Calculated properties

| formula | space group | case | method | remark | result |
|---|---|---|---|---|---|
| GaMg₁₄Ba | Amm2 | - | r2SCAN | - | mean density of states in a window of roughly ±0.4 eV centred on EF 0.437 states/eV per atom |
| Pb₂Ag₅O₆ | P3̄1m | - | r2SCAN | - | mean density of states in a window of roughly ±0.4 eV centred on EF 0.100 states/eV per atom |
| Be4TiV | F-43m | Zr substituting for Ti, 25% Zr | PBE | - | mean density of states in a window of roughly ±0.4 eV centred on EF 0.522 states/eV per atom; spin polarization near the Fermi level -38.28 %; total magnetization of the cell 10.12 Bohr magnetons; maximum atom-resolved spin moment 1.433 Bohr magnetons |
| Ru₃OsB₈ | Amm2 | Mn_Ru defect (site 2 of 2), 1 out of 9 | LDA | - | mean density of states in a window of roughly ±0.4 eV centred on EF 0.225 states/eV per atom |
| WSiC₂ | P3m1 | - | PBE | - | mean density of states in a window of roughly ±0.4 eV centred on EF 0.340 states/eV per atom |
| In₂CuO₄ | Fd3̄m | neutral V_Cu defect, supercell of 28 atoms | r2SCAN | - | mean density of states in a window of roughly ±0.4 eV centred on EF 0.443 states/eV per atom; spin polarization near the Fermi level -85.38 %; total magnetization of the cell 5 Bohr magnetons; maximum atom-resolved spin moment 0.872 Bohr magnetons |
| In₂SbBi | - | Si_Bi defect (site 2 of 3) in a sheet, 1 out of 6 | PBEsol | doubtful | mean density of states in a window of roughly ±0.4 eV centred on EF 0.342 states/eV per atom |
| In₂NP | P3m1 | - | optB88-vdW | - | mean density of states in a window of roughly ±0.4 eV centred on EF 0.117 states/eV per atom |
| Ni₃Mn₃AsP₂ | P6̄ | Bi_P defect (next to 6 Mn and 3 Ni), 16.7% Bi substitution | PBEsol | - | mean density of states in a window of roughly ±0.4 eV centred on EF 0.688 states/eV per atom; spin polarization near the Fermi level -44.61 %; total magnetization of the cell 21.12 Bohr magnetons; maximum atom-resolved spin moment 2.607 Bohr magnetons |
| NbTaCN | P3m1 | F_N defect, 25% F-doped, at a (0001) biaxial strain of -2.4% (ordered structure's axes) | PBE | doubtful | mean density of states in a window of roughly ±0.4 eV centred on EF 0.358 states/eV per atom |
| SnSi₂ | C2/m | - | LDA | - | mean density of states in a window of roughly ±0.4 eV centred on EF 0.145 states/eV per atom |
| LaB₆ | Pm3̄m | - | AM05 | - | mean density of states in a window of roughly ±0.4 eV centred on EF 0.133 states/eV per atom |